crystal & measured & method & remark & unit-cell edge length c [Å] & mean interlayer spacing ⟨d⟩ [Å] \\
\hline
t-BaF4Sn & c = 11.48 Å (powder, X-ray diffraction) & PBE+D3(BJ) & doubtful & 10.87 & 10.87 \\